First-principles data

DFT-HSE06 run on MnAgAl2 in P4/mmm finished: calculated band gap = 0.00 eV
DD-RSH-CAM run on Cs3MnI5 in I4/mcm finished: calculated widest gap near the Fermi level = 5.659 eV, calculated gap between filled and empty levels = 5.659 eV, largest spin moment on one atom = 4.732 μB
DFT-HSE06 run on Y4ScSiTe5 in C2/m (remark: doubtful: it includes the strain energy of another functional's geometry) finished: energy of mixing from Sc5SiTe5 and Y5SiTe5 in the C2/m structure = 23.82 meV/atom
HISS run on Ga5N2P2As in Imm2 finished: calculated smallest direct gap = 1.716 eV, hole mass (harmonic mean over directions) = 0.297 m_e
DFT-r2SCAN run on BaHBr2 in Pm finished: bulk modulus = 19 GPa
DFT-r2SCAN run on TiSi2-type RuAl2, (010) facet, slab thickness = 6.0 Å finished: mean distance to the nearest neighbour = 2.555 Å, distance between the film's outermost nuclei = 5.103 Å, shortest distance between two atoms = 2.548 Å
WC run on SnSTe in Imma, neutral tellurium vacancy defect, 36-atom supercell finished: density of states within about 0.4 eV of the Fermi level = 0.264 states/eV per atom
DFT-PBEsol run on Sn2HgBi2 in P-1, (001) surface, 17.2 Å film finished: density of states within about 0.2 eV of the Fermi level = 0.480 states/eV per atom
DFT-HSE06 run on HfNiAuAl in P-3m1, tantalum substitutional on hafnium, 1-in-8 replacement finished: substitution energy = 1.34 eV
r2SCAN+SOC run on RbLi2F3 in Immm, (100) facet, slab thickness = 9.6 Å finished: ionization potential = 7.17 eV
DFT-PBEsol run on Na5CuO2Te in P4/mmm, iodine substitutional on tellurium, 1-in-4 replacement finished: net spin moment of the cell = 0.926 μB, largest spin moment on one atom = 0.024 μB
DFT-HSE06 run on ScHfZr2 in P4/mmm, neutral zirconium antisite on the hafnium site, relative to the pure elements, supercell of 32 atoms (remark: doubtful: it includes the strain energy of another functional's geometry) finished: formation energy = -0.06 eV
HISS run on WC-type NbN in P-6m2, Y substituting for Nb, 1 in 18 finished: density of states within about 0.4 eV of the Fermi level = 0.206 states/eV per atom
v2-sregTM run on CaCo2BP in I4mm, (100) facet, slab thickness = 7.2 Å finished: work function = 4.15 eV
DFT-r2SCAN run on Y2CoNiB2N2 in P-4m2, neutral nickel vacancy defect, 32-atom supercell finished: density of states within about 0.4 eV of the Fermi level = 0.323 states/eV per atom
vdW-DF-cx run on CdZn3SnO6 in R3m finished: calculated gap between filled and empty levels = 0.000 eV